Computed values

We ran PBEsol on AgPd2Sr2 (Immm) ([010]–[100] shear strain: +2.25%) (remark: without LO-TO splitting) and found that its highest zone-center phonon frequency is 171 cm⁻¹. When AgAu2Nb (P4/mmm) is calculated with PBEsol (remark: without LO-TO splitting), the highest zone-center phonon frequency is 201 cm⁻¹. We ran MACE-MPA-0 (machine-learned potential) on Li2NaSe9 (Imm2) (remark: without LO-TO splitting) and found that its highest zone-center phonon frequency is 232 cm⁻¹. When C4O6 (P21/c) (at 8 GPa) is calculated with r²SCAN+D3(BJ) (remark: without LO-TO splitting), the highest zone-center phonon frequency is 1928 cm⁻¹.